First-principles data

Calculations on In-site Mo paired with a F interstitial defect in bixbyite In$_2$O$_3$ (charge 0, spin 1, on the In site with 6 O at a mean 2.19 Å, about C1 symmetry, nucleus: In with 6 O at 2.11 to 2.21 Å, 3.41 Å from the atom with the most spin) with PBEsol on HSE06 geometries (remark: the isotropic part lacks core polarization) yield an isotropic ¹¹⁵In hyperfine coupling a of 133 MHz and an axial ¹¹⁵In hyperfine coupling b (A∥ = a + 2b) of 0.84 MHz.
Calculations on an Ar interstitial defect in Co (Fm$\bar{3}$m, no. 225) (ferromagnetic phase, Ar at its ground-state site, 4 Co in its first shell) with RPBE (remark: rough, from a coarse k-mesh) yield a relaxation volume of 26.2 Å³.
Calculations on a Zn atom (bonded to 4 O; 2.21 Å from the defect) at an O vacancy (charge +2; the missing O was bonded to 1 In, 1 Ga and 2 Zn; nearest metals Ga at 2.2 Å, Zn at 2.2 Å, Zn at 2.3 Å, In at 2.5 Å and Zn at 2.9 Å) in amorphous InGaZnO_x (In/Ga/Zn molar ratio 1/3/6) with r2SCAN meta-GGA (remark: not checked against measurements; a learned potential made the glass; without the cell's charged background, about 0.2 eV higher per unit of positive charge; with the core hole its sign may differ) yield an initial-state Zn 1s binding-energy shift (relative to its element's mean in the defect-free film) of -0.10 eV and an initial-state Zn 1s binding-energy shift (relative to the same atom without the defect) of -0.07 eV.
With DFT-LDA, we obtain for HfO$_2$ (polar orthorhombic Pca2₁) doped with Gd on 6.25% of the cation sublattice and charge-balanced by vacancies on 1.56% of O sites ((111) layer under equibiaxial strain of +2%, one Hf$_{30}$Gd$_2$O$_{63}$ special quasi-random cell, domain-wall-free switching through Pbcm with oxygen displaced across the cation layers) (remark: not checked against measurements) a switching barrier of 170.2 meV per formula unit, an energy of the reversed state relative to the start, with the dopants left in place of -2.6 meV per formula unit and a spontaneous polarization (half the charge switched along c) of 69.7 μC/cm².
Calculations on Nb_6 supported on non-terminated Si(100) with a p(2×2) buckled-dimer structure (lowest-energy geometry found, no chemical reaction with the support) with r²SCAN+rVV10 (remark: this method missed its lab check; an atom lies within the surface; the intact adatom is only metastable; rests on an intact structure that is metastable against reacting with the surface; the program warned about an electronic state; the flat form isn't level) yield a binding energy per atom against isolated adatoms (positive if bound) of 0.40 eV.
With DD-r²SCAN, we obtain for Ga-site Au in monoclinic Ga$_2$O$_3$ (Ga site type: 6 × O at mean 2.00 Å, spin polarization 1 μB at q = +1 and 0 μB at q = 0) a transition level above valence band (+1/0) of 2.59 eV and a transition level below conduction band (+1/0) of 2.95 eV.
Calculations on In–As bond cleavage in In(OH)$_2$(H$_2$O)-AsH$_2$ (a cluster model of InAs) by OH⁻ in aqueous solution (extra explicit H2O: 2, etchant: 1 mol/L, reaction type: hydrolysis) with ωB97M-V/C-PCM//B3LYP-D4 (remark: this method missed its lab check; no saddle was found, so a constrained structure stands in for it; includes the metal's uptake of water; the metal may hold too few waters) yield a Gibbs energy of the first transition state relative to the separated reactants (In-O forms and In-As breaks, 25 °C) of 35.5 kJ/mol.
With r²SCAN on HSE06 geometries, we obtain for Zn on Sn's site in rutile SnO2 (P42/mnm) (charge +1, spin 3/2, about Cs symmetry, nucleus: Sn with 6 O at 2.00 to 2.16 Å, 2.16 Å from the atom with the most spin, mean of 2 alike) (remark: a lower, rearranged state exists; the isotropic part lacks core polarization) an isotropic ¹¹⁹Sn hyperfine coupling a of 55.1 MHz and an axial ¹¹⁹Sn hyperfine coupling b (A∥ = a + 2b) of 2.12 MHz.
Calculations on an In atom (with a share of the trapped electrons; neighbours O at 2.08, 2.09, 2.15 and 2.22 Å; nearest metal In at 3.08 Å; 2.03 Å from the defect) at an O vacancy (charge 0; the missing O was bonded to 4 In; nearest metals In at 1.8 Å, In at 2.0 Å, In at 2.4 Å, In at 2.7 Å and In at 3.6 Å) in amorphous InGaZnO_x (In/Ga/Zn molar ratio 4/1/1) with r2SCAN meta-GGA (remark: such values missed their lab check, which had only other elements; a learned potential made the glass; it may ionize in a larger cell) yield a quadrupole coupling C_Q of ¹¹⁵In of 291 MHz and a field-gradient asymmetry η of 0.35.
Calculations on Mg on C's site next to O on C's site in C (Fd-3m) (charge -2, Cs symmetry) with HSE06 at r²SCAN's lattice yield a mean distance from O to 2 C neighbours (for the defect's O) of 1.368 Å.
With r2SCAN meta-GGA, we obtain for a Ga atom (bonded to 4 O; 3.58 Å from the defect) at an O vacancy (charge 0; the missing O was bonded to 2 Ga and 1 Zn; nearest metals Ga at 1.5 Å, Ga at 1.6 Å, Zn at 2.3 Å, Zn at 3.3 Å and Ga at 3.6 Å) in amorphous Ga-Zn oxide (Ga:Zn = 1:1) (remark: such values missed their lab check; a learned potential made the glass) a quadrupole coupling C_Q of ⁷¹Ga of 11.1 MHz and a field-gradient asymmetry η of 0.89.
With ωB97M-V/SMD//B3LYP-D4, we obtain for aqueous-phase silicon–nitrogen bond hydrolysis assisted by H$_3$PO$_4$ in silicon nitride modeled as the Si(NH$_2$)$_3$-NHSiH$_3$ cluster (3 additional explicit water molecules, 1 M etchant, associative mechanism) (remark: this method missed its lab check) an electronic energy of the first intermediate relative to the separated reactants (adduct) of -101.6 kJ/mol, an electronic energy of the second transition state relative to the separated reactants (2 H transfers) of -81.7 kJ/mol, an electronic energy of the second intermediate relative to the separated reactants (adduct) of -151.1 kJ/mol and an electronic energy of the third transition state relative to the separated reactants (H transfer) of -116.3 kJ/mol.
Calculations on an ordered monolayer of the alcohol C10H5F17O (R-OH → RO* + H*, R = 1H,1H,2H,2H-perfluorodecyl, H* on a surface anion) on bare monoclinic HfO2(001) with r²SCAN+rVV10 on rev-vdW-DF2 geometries (remark: this kind of calculation missed its lab check; at one density or more, the reference surface relaxed to a lower form) yield a packing density with the lowest energy per molecule (out of 1.9, 2.53 and 3.79) of 1.90 molecules/nm².
With PBE0-D3(BJ)//ωB97X-D3(BJ), we obtain for the gas-phase reaction of WOCl$_4$ with CH$_3$CH(CH$_3$)OH giving WO(CH$_3$CH(CH$_3$)O)Cl$_3$ and HCl (remark: the same calculation in ωB97M-V missed its lab check on transition metals' reaction enthalpies) a reaction enthalpy at 298 K of -35.0 kJ/mol.
Calculations on an O atom (bonded to 1 Ti at 2.04 Å and 2 Hf at 2.04 to 2.08 Å; 2.4 Å from the defect's centre; 2.2 Å into the amorphous HfO2 from the electrode's outer plane) at interstitial H (0.9 Å outside the electrode's outer plane) in a stack of metal-insulator-metal stack (amorphous HfO$_2$, Ti$_3$AlC(001) electrodes) with r2SCAN meta-GGA (remark: one small model of the interface; the stack's own moments are left out) yield a Bader charge of O (ground state) of -1.38 e and a gain of electrons on the atom with a core hole (in the bands within about 1 eV of the Fermi level) of 0.00.
Calculations on Mo-site Ce in 2H-MoSe$_2$ (Δμ$_i$ = 0 for all elements, relative to the elemental phases) with HSE06 hybrid DFT (remark: a hybrid suits this metal reservoir poorly; not checked against measurements) yield a formation energy with Fermi level in mid gap of -0.56 eV, a most stable charge with Fermi level in mid gap of -2 e, a formation energy with Fermi level at valence band top (charge 0) of -0.01 eV, a formation energy with Fermi level at valence band top (charge -1) of 0.16 eV and a formation energy with Fermi level at valence band top (charge -2) of 0.86 eV.